Within r2SCAN+rVV10, H2S bound to hydroxylated monoclinic HfO2(-111), areal OH densities: terminal 2.3/nm², bridging 2.3/nm² (molecularly adsorbed at 0.76 per nm²) is found to have a shortest S-Hf bond length between adsorbate and surface of 2.82 angstrom, a d_min(H···O) for S-H···O hydrogen bonds donated by the adsorbate of 1.68 angstrom and a largest S-H bond length change, adsorbed minus free molecule of 0.064 angstrom.